Simulation summary

- amorphous In-Ga-Zn oxide (In:Ga:Zn = 10:1:1), O atom (bonded to 3 In and 1 Zn; 3.40 Å from the defect) at an O vacancy holding one H (charge +1; as H on metal; the missing O was bonded to 3 In and 1 Zn; nearest metals In at 2.2 Å, In at 2.3 Å, Zn at 2.7 Å, In at 2.7 Å and Zn at 3.6 Å): LAK on r2SCAN geometries (remark: such values missed their lab check; a learned potential made the glass) nuclear quadrupole coupling constant C_Q of ¹⁷O 2.15 MHz
- amorphous mixed oxide of indium, gallium and zinc in the atomic proportions 1:4:1, O atom (bonded to 2 Ga and 2 Zn at 1.89 to 2.10 Å), defect-free, quenched sample 7: LAK on r2SCAN geometries (remark: such values missed their lab check; a learned potential made the glass) nuclear quadrupole coupling constant C_Q of ¹⁷O 3.07 MHz
- a-InZnO (In:Zn = 2:1), O atom (bonded to 4 In; 3.87 Å from the defect) at an O vacancy (charge 0; the missing O was bonded to 3 In; nearest metals In at 1.7 Å, In at 2.3 Å, In at 2.5 Å, In at 3.0 Å and In at 3.2 Å): LAK on r2SCAN geometries (remark: such values missed their lab check; a learned potential made the glass; the structure isn't a minimum in HSE06) nuclear quadrupole coupling constant C_Q of ¹⁷O 2.69 MHz
- amorphous Ga2O3, O atom (bonded to 3 Ga; 2.55 Å from the defect) (the lower in coupling of 2 such) at an O vacancy holding one H (charge +1; as H on metal; the missing O was bonded to 3 Ga; nearest metals Ga at 1.9 Å, Ga at 2.1 Å, Ga at 2.1 Å, Ga at 3.0 Å and Ga at 3.2 Å): HSE06 on r2SCAN geometries (remark: such values missed their lab check; a learned potential made the glass) nuclear quadrupole coupling constant C_Q of ¹⁷O 4.81 MHz
- a-InGaO (In:Ga = 1:2), O atom (bonded to 1 In and 2 Ga at 1.85 to 2.45 Å), defect-free, quenched sample 8: r2SCAN with semicore states (remark: such values missed their lab check; a learned potential made the glass) nuclear quadrupole coupling constant C_Q of ¹⁷O 4.45 MHz
- a-InGaO (In:Ga = 2:1), O atom (bonded to 3 In and 1 Ga; 3.65 Å from the defect) at an O vacancy holding one H (charge +1; as H on metal; the missing O was bonded to 4 In; nearest metals In at 2.0 Å, In at 2.3 Å, In at 2.4 Å, In at 2.5 Å and In at 3.3 Å): DFT (r2SCAN) (remark: such values missed their lab check; a learned potential made the glass; includes a lasting rearrangement of the glass) nuclear quadrupole coupling constant C_Q of ¹⁷O -2.51 MHz, η (EFG) 0.35
- a-InGaO (In:Ga = 1:5), O atom (bonded to 3 Ga at 1.86 to 2.03 Å), defect-free, quenched sample 6: LAK on r2SCAN geometries (remark: such values missed their lab check; a learned potential made the glass) nuclear quadrupole coupling constant C_Q of ¹⁷O 3.91 MHz
- amorphous In-Ga-Zn oxide (In:Ga:Zn = 4:1:1), O atom (neighbours Zn at 1.94 Å (which has 3 O), In at 2.14 Å (6 O), In at 2.14 Å (6 O); 2.99 Å from the defect) at an O vacancy with one H 2.9 Å away (charge -1; as H on metal; the missing O was bonded to 3 In and 1 Zn; the metals nearest to the vacant site are In at 1.9 Å, In at 2.1 Å, Zn at 2.2 Å, In at 2.2 Å and In at 3.6 Å): LAK on r2SCAN geometries (remark: such values missed their lab check; a learned potential made the glass; it may ionize in a larger cell; metals trap two of the electrons, and in HSE06 such forms are almost never as stable as charge +1) nuclear quadrupole coupling constant C_Q of ¹⁷O 2.70 MHz, η (EFG) 0.72
- amorphous mixed oxide of indium, gallium and zinc in the atomic proportions 1:3:6, O atom (bonded to 1 Ga and 3 Zn at 1.92 to 2.09 Å), defect-free, quenched sample 7: r2SCAN with semicore states (remark: such values missed their lab check; a learned potential made the glass) nuclear quadrupole coupling constant C_Q of ¹⁷O 2.37 MHz
- amorphous mixed oxide of indium, gallium and zinc in the atomic proportions 2:1:3, O atom (bonded to 2 Ga and 1 Zn; 3.07 Å from the defect) at an O vacancy holding one H (charge +1; as H on metal; the missing O was bonded to 2 In and 2 Zn; nearest metals Zn at 2.0 Å, In at 2.3 Å, In at 2.3 Å, Zn at 3.0 Å and Zn at 3.1 Å): DFT (r2SCAN) (remark: such values missed their lab check; a learned potential made the glass) nuclear quadrupole coupling constant C_Q of ¹⁷O 5.24 MHz, η (EFG) 0.75
- amorphous In-Zn oxide (In:Zn = 1:3), O atom (bonded to 3 Zn; 2.87 Å from the defect) at interstitial H (charge -1; as a hydroxyl; nearest metals Zn at 2.4 Å, Zn at 2.9 Å, In at 2.9 Å, Zn at 2.9 Å and In at 3.0 Å): LAK on r2SCAN geometries (remark: such values missed their lab check; a learned potential made the glass; it may ionize in a larger cell; metals trap two of the electrons, and in HSE06 such forms are almost never as stable as charge +1; includes a lasting rearrangement of the glass) nuclear quadrupole coupling constant C_Q of ¹⁷O 4.12 MHz
- a-GaZnO (Ga:Zn = 1:5), O atom (bonded to 1 Ga and 3 Zn; 2.70 Å from the defect) at interstitial H (charge -1; as a hydroxyl; nearest metals Zn at 2.4 Å, Zn at 2.5 Å, Zn at 2.5 Å, Zn at 2.6 Å and Ga at 2.8 Å): DFT (r2SCAN) (remark: such values missed their lab check; a learned potential made the glass; metals trap two of the electrons, and in HSE06 such forms are almost never as stable as charge +1; includes a lasting rearrangement of the glass) nuclear quadrupole coupling constant C_Q of ¹⁷O 3.22 MHz, η (EFG) 0.55
- amorphous In-Ga oxide (In:Ga = 1:1), O atom (bonded to 3 In and 1 Ga; 2.99 Å from the defect) at interstitial H (charge +1; as a hydroxyl; nearest metals Ga at 2.5 Å, In at 2.6 Å, In at 2.9 Å, Ga at 3.1 Å and Ga at 3.2 Å): DFT (r2SCAN) (remark: such values missed their lab check; a learned potential made the glass) nuclear quadrupole coupling constant C_Q of ¹⁷O -2.52 MHz, η (EFG) 0.71
- a-InZnO (In:Zn = 5:1), O atom (bonded to 2 In and 2 Zn at 1.97 to 2.27 Å), defect-free, quenched sample 3: LAK on r2SCAN geometries (remark: such values missed their lab check; a learned potential made the glass) nuclear quadrupole coupling constant C_Q of ¹⁷O -2.49 MHz
- amorphous mixed oxide of indium, gallium and zinc in the atomic proportions 2:1:2, O atom (bonded to 3 In and 1 Zn at 2.07 to 2.20 Å), defect-free, quenched sample 5: LAK on r2SCAN geometries (remark: such values missed their lab check; a learned potential made the glass) nuclear quadrupole coupling constant C_Q of ¹⁷O -2.70 MHz
- amorphous mixed oxide of indium, gallium and zinc in the atomic proportions 3:2:1, O atom (bonded to 1 In, 1 Ga and 2 Zn; to 1 In, 1 Ga and 1 Zn without the defect; 2.16 Å from the defect) at interstitial H (charge -1; as H on metal; nearest metals In at 1.8 Å, Ga at 2.0 Å, Zn at 2.0 Å, Ga at 2.8 Å and Ga at 3.1 Å): DFT (r2SCAN) (remark: such values missed their lab check; a learned potential made the glass; usually not the lowest form at this charge) nuclear quadrupole coupling constant C_Q of ¹⁷O 1.84 MHz, η (EFG) 0.80
- a-GaZnO (Ga:Zn = 2:1), O atom (bonded to 2 Ga and 1 Zn at 1.84 to 1.93 Å), defect-free, quenched sample 8: LAK on r2SCAN geometries (remark: such values missed their lab check; a learned potential made the glass) nuclear quadrupole coupling constant C_Q of ¹⁷O 4.88 MHz
- amorphous mixed oxide of indium, gallium and zinc in the atomic proportions 3:1:1, O atom (bonded to 2 In and 1 Zn; to 2 In and 2 Zn without the defect; 3.23 Å from the defect) at an O vacancy holding one H (charge +1; as H on metal; the missing O was bonded to 2 In and 2 Zn; nearest metals Zn at 1.5 Å, In at 2.2 Å, In at 2.3 Å, Zn at 2.3 Å and Zn at 3.4 Å): HSE06 on r2SCAN geometries (remark: such values missed their lab check; a learned potential made the glass; the sign means little, as η is near 1) nuclear quadrupole coupling constant C_Q of ¹⁷O -4.24 MHz
- a-InGaO (In:Ga = 3:1), O atom (neighbours Ga at 1.91 Å (which has 4 O), Ga at 2.06 Å (5 O), In at 2.24 Å (6 O), In at 2.30 Å (5 O); 2.44 Å from the defect) at an O vacancy (charge 0; the missing O was bonded to 2 In and 1 Ga; nearest metals In at 1.9 Å, In at 2.1 Å, Ga at 2.1 Å, In at 3.4 Å and In at 3.5 Å): DFT (r2SCAN) (remark: such values missed their lab check; a learned potential made the glass; it may ionize in a larger cell) nuclear quadrupole coupling constant C_Q of ¹⁷O -1.74 MHz, η (EFG) 0.05
- amorphous In-Ga-Zn oxide (In:Ga:Zn = 1:2:1), O atom (bonded to 1 In and 2 Ga; 3.89 Å from the defect) at interstitial H (charge +1; as a hydroxyl; nearest metals Zn at 2.2 Å, Zn at 2.6 Å, Ga at 2.7 Å, Ga at 2.8 Å and In at 2.9 Å): DFT (r2SCAN) (remark: such values missed their lab check; a learned potential made the glass) nuclear quadrupole coupling constant C_Q of ¹⁷O 6.03 MHz, η (EFG) 0.70
- a-InGaZnO4 (cooling rate 3 K/ps), O atom (bonded to 3 In and 1 Zn; 3.13 Å from the defect) at an O vacancy (charge +2; the missing O was bonded to 1 In, 1 Ga and 1 Zn; nearest metals In at 2.1 Å, Ga at 2.4 Å, Zn at 2.7 Å, Ga at 3.6 Å and Ga at 3.7 Å): LAK on r2SCAN geometries (remark: such values missed their lab check; a learned potential made the glass; includes a lasting rearrangement of the glass; the sign means little, as η is near 1) nuclear quadrupole coupling constant C_Q of ¹⁷O -3.01 MHz
- amorphous Ga-Zn oxide (Ga:Zn = 1:2), O atom (bonded to 1 Ga and 2 Zn; 2.55 Å from the defect) at interstitial H (charge -1; as H on metal; nearest metals Zn at 1.7 Å, Zn at 1.8 Å, Zn at 1.9 Å, Zn at 2.6 Å and Zn at 3.3 Å): LAK on r2SCAN geometries (remark: such values missed their lab check; a learned potential made the glass; usually not the lowest form at this charge) nuclear quadrupole coupling constant C_Q of ¹⁷O 4.38 MHz
- amorphous In-Ga-Zn oxide (In:Ga:Zn = 1:1:2), O atom (neighbours Zn at 1.89 Å (which has 4 O), Zn at 1.96 Å (4 O), In at 2.14 Å (5 O); 2.31 Å from the defect) at an O vacancy (charge +2; the missing O was bonded to 2 In and 2 Zn; nearest metals Zn at 2.3 Å, In at 2.3 Å, In at 2.3 Å, Zn at 2.8 Å and Zn at 3.2 Å): HSE06 on r2SCAN geometries (remark: such values missed their lab check; a learned potential made the glass) nuclear quadrupole coupling constant C_Q of ¹⁷O 3.51 MHz, η (EFG) 0.33
- a-InZnO (In:Zn = 1:2), O atom (bonded to 3 In and 1 Zn; 3.80 Å from the defect) at an O vacancy holding one H (charge +1; as H on metal; the missing O was bonded to 4 Zn; nearest metals Zn at 1.8 Å, Zn at 1.8 Å, Zn at 2.0 Å, Zn at 2.4 Å and Zn at 3.1 Å): DFT (r2SCAN) (remark: such values missed their lab check; a learned potential made the glass) nuclear quadrupole coupling constant C_Q of ¹⁷O 2.76 MHz, η (EFG) 0.70
- amorphous mixed oxide of indium, gallium and zinc in the atomic proportions 5:1:6, O atom (bonded to 2 In and 2 Zn; 3.25 Å from the defect) at an O vacancy (charge +2; the missing O was bonded to 2 In and 2 Zn; nearest metals Zn at 2.2 Å, In at 2.2 Å, Zn at 2.6 Å, In at 2.6 Å and Ga at 3.3 Å): DFT (r2SCAN) (remark: such values missed their lab check; a learned potential made the glass) nuclear quadrupole coupling constant C_Q of ¹⁷O 2.06 MHz, η (EFG) 0.31
- amorphous In-Ga-Zn oxide (In:Ga:Zn = 2:3:1), O atom (bonded to 3 In and 1 Zn; 2.68 Å from the defect) at interstitial H (charge -1; as H on metal; nearest metals In at 1.8 Å, Ga at 1.9 Å, In at 2.5 Å, Zn at 2.6 Å and In at 3.2 Å): LAK on r2SCAN geometries (remark: such values missed their lab check; a learned potential made the glass; usually not the lowest form at this charge) nuclear quadrupole coupling constant C_Q of ¹⁷O -1.85 MHz
- amorphous In-Ga-Zn oxide (In:Ga:Zn = 3:1:2), O atom (bonded to 2 In and 2 Zn; 3.84 Å from the defect) at interstitial H (charge +1; as a hydroxyl; nearest metals In at 2.5 Å, Ga at 2.5 Å, In at 2.6 Å, In at 2.7 Å and Zn at 2.8 Å): LAK on r2SCAN geometries (remark: such values missed their lab check; a learned potential made the glass) nuclear quadrupole coupling constant C_Q of ¹⁷O -2.20 MHz
- a-GaZnO (Ga:Zn = 5:1), O atom (bonded to 2 Ga and 1 Zn; 3.92 Å from the defect) at interstitial H (charge +1; as a hydroxyl; nearest metals Ga at 2.3 Å, Ga at 2.5 Å, Zn at 2.6 Å, Ga at 2.6 Å and Zn at 3.1 Å): DFT (r2SCAN) (remark: such values missed their lab check; a learned potential made the glass) nuclear quadrupole coupling constant C_Q of ¹⁷O 5.14 MHz, η (EFG) 0.35
- a-GaZnO (Ga:Zn = 1:1), O atom (bonded to 2 Ga and 1 Zn; 2.75 Å from the defect) at an O vacancy holding two H (charge 0; as two H on metals; the missing O was bonded to 2 Ga and 1 Zn; nearest metals Ga at 1.8 Å, Ga at 2.1 Å, Zn at 2.1 Å, Ga at 3.5 Å and Zn at 3.7 Å): LAK on r2SCAN geometries (remark: such values missed their lab check; a learned potential made the glass) nuclear quadrupole coupling constant C_Q of ¹⁷O 4.16 MHz
- amorphous mixed oxide of indium, gallium and zinc in the atomic proportions 5:1:3, O atom (bonded to 3 In and 1 Zn; 3.13 Å from the defect) at interstitial H (charge -1; as a hydroxyl; nearest metals In at 2.5 Å, In at 2.5 Å, Zn at 2.5 Å, In at 2.6 Å and In at 2.7 Å): LAK on r2SCAN geometries (remark: such values missed their lab check; a learned potential made the glass; it may ionize in a larger cell; metals trap two of the electrons, and in HSE06 such forms are almost never as stable as charge +1; includes a lasting rearrangement of the glass) nuclear quadrupole coupling constant C_Q of ¹⁷O 1.84 MHz